Calculated properties

| Formula | Symmetry | Case | Theory | Result |
|---|---|---|---|---|
| IrNbNi4 | F-43m, No. 216 | neutral V_Nb defect, relative to the pure elements, supercell of 24 atoms | r2SCAN+rVV10 | formation energy 5.2 eV |
| LuGe2TaO8 | I-4 | S substituting for O (site 2 of 2), 1 in 16 | DD-r2SCANH | calculated largest spacing between adjacent energy levels near the Fermi level 4.572 eV; calculated energy of the lowest unoccupied state relative to the highest occupied state 4.572 eV |